- MgCd2HgS4 [I-42m]: HLE17 hole conductivity effective mass (directional harmonic mean) 0.552 mₑ
- Ca3LaFe4C4 [I4mm], -1% biaxial strain in the (100) plane: MS-B86bl D(E) averaged from about 0.4 eV below to about 0.4 eV above E_F 0.732 states/eV per atom
- CaLuNi2As2 [P-3m1]: r²SCAN intrinsic resistivity at 300 K 17.5 μΩ cm
- YAu5 [P4/mmm]: PET-OMAD-S (machine-learned potential) bulk modulus K 129 GPa
- Ca3Pd6Sn2Pb [C2/m]: HISS average volume per atom 21.5 Å3/atom
- Ba3Hf3Sb2P4 [P-1]: WC D(E) averaged from about 0.4 eV below to about 0.4 eV above E_F 0.291 states/eV per atom
- TiRuIrIn [F-43m]: r²SCAN bulk modulus K 224 GPa
- TaW3 [Immm]: AM05+SOC calculated energy gap 0.00 eV
- Pd5Al7 [I4mm]: HSE D(E) averaged from about 0.4 eV below to about 0.4 eV above E_F 0.269 states/eV per atom
- YSeCl [Pmmn]: HSE06+D3 lattice constant a 4.044 Å, cell length b 5.606 Å, lattice parameter c 7.727 Å, mass density 3.855 g/cm3, mean NN distance 2.711 Å, mean Se–neighbor distance (4 nearest neighbors) 2.843 Å
- PbNb2O6 [C2/m]: LDA (remark: doubtful: it includes the strain energy of another functional's geometry) enthalpy of formation -2.72 eV atom⁻¹
- In5GaN6 [C222]: PET-MAD-S 1.6 (machine-learned potential) (remark: without LO-TO splitting) highest Γ-point phonon frequency 619 1/cm
- half-Heusler TiPtGe [F-43m], -1% uniaxial strain along [001]: HSE average volume per atom 17.3 Å3/atom
- HfSiC2 [P3m1]: PET-OMAD-S+D3(BJ) (machine-learned potential) arithmetic mean of the Voigt and Reuss shear moduli 58.10 GPa, Young's modulus (Voigt–Reuss–Hill average) 157.1 GPa, stiffness matrix element C11 289.2 GPa, stiffness matrix element C12 117.8 GPa, stiffness matrix element C13 133.6 GPa, stiffness matrix element C33 246.7 GPa
- CaIn2Ge2 [P-3m1]: OFR2 average volume per atom 24.6 Å3/atom
- Pd3In [Pm-3m]: r²SCAN (remark: without LO-TO splitting) highest Γ-point phonon frequency 196 1/cm
- ZrSn3S6Te2 [P3m1]: optPBE-vdW D(E) averaged from about 0.4 eV below to about 0.4 eV above E_F 0.251 states/eV per atom
- TaAu [Cmme]: r2SCAN+SOC average volume per atom 17.5 Å3/atom
- Zn2HfSnO6 [P21/c]: r²SCAN enthalpy of formation -2.26 eV atom⁻¹
- YLuHgO2 [I4mm], same cell size and shape as YLuAgO2: rev-vdW-DF2 D(E) averaged from about 0.2 eV below to about 0.2 eV above E_F 0.233 states/eV per atom
- CsRbPdH4 [Pmmm]: HSE enthalpy of formation -0.34 eV atom⁻¹
- Zr2ZnAl3 [P63/mmc]: r2SCAN+D3(BJ)-ATM+SOC enthalpy of formation -0.58 eV atom⁻¹
- LaRuAsO [P4/nmm]: GGA-PBEsol e-ph resistivity at 300 K (I ∥ ab) 18.52 μΩ cm, ρ_c (phonon-limited, 300 K) 2135 μΩ cm, λ 0.175, electron mean free path at 300 K 13.35 nm
- CdHgSeTe [I212121]: GGA-PBEsol (remark: without LO-TO splitting) highest Γ-point phonon frequency 176 1/cm